Simulation summary

| Crystal | Symmetry | Case | Method | Remark | Result |
|---|---|---|---|---|---|
| monoclinic Au$_{2}$P$_{3}$ | C2/m, No. 12 | - | DFT (PBEsol) | - | minimum first-shell distance around Au 2.342 Å; maximum first-shell Au–neighbour separation r$_{max}$ 2.346 Å |
| trigonal AuSbPBr | P3m1, No. 156 | external pressure of 2 GPa | PBE+D3(BJ) | doubtful | minimum first-shell distance around Au 2.205 Å |
| cubic AuIrMo$_{6}$ | Pm-3, No. 200 | biaxially strained by +1% in the (110) plane | DFT (PBE) | doubtful: the k-mesh, or the interpolation on it, may be too coarse | minimum first-shell distance around Au 2.817 Å |
| monoclinic Sn$_{3}$AgAu | C2, No. 5 | - | r2SCAN meta-GGA | - | minimum first-shell distance around Au 2.775 Å; maximum first-shell Au–neighbour separation r$_{max}$ 2.952 Å |
| monoclinic SnInAu$_{4}$ | C2, No. 5 | - | DFT (PBEsol) | - | minimum first-shell distance around Au 2.837 Å; maximum first-shell Au–neighbour separation r$_{max}$ 3.476 Å |
| monoclinic AgAu$_{3}$Pd$_{2}$ | C2/m, No. 12 | - | r2SCAN meta-GGA | - | minimum first-shell distance around Au 2.843 Å; maximum first-shell Au–neighbour separation r$_{max}$ 2.912 Å |
| monoclinic AuMn | C2/m, No. 12 | - | DFT (PBEsol) | - | minimum first-shell distance around Au 2.728 Å; maximum first-shell Au–neighbour separation r$_{max}$ 2.933 Å |
| monoclinic Sn$_{4}$PdAu$_{3}$ | P2/m, No. 10 | - | DFT (PBE) | - | minimum first-shell distance around Au 2.848 Å; maximum first-shell Au–neighbour separation r$_{max}$ 2.976 Å |
| monoclinic Sn$_{4}$Cu$_{3}$Au | P2/m, No. 10 | - | DFT (PBE) | - | minimum first-shell distance around Au 2.611 Å; maximum first-shell Au–neighbour separation r$_{max}$ 2.863 Å |
| monoclinic AuSbV$_{2}$O$_{7}$ | C2, No. 5 | - | DFT (PBEsol) | - | minimum first-shell distance around Au 2.005 Å; maximum first-shell Au–neighbour separation r$_{max}$ 2.005 Å |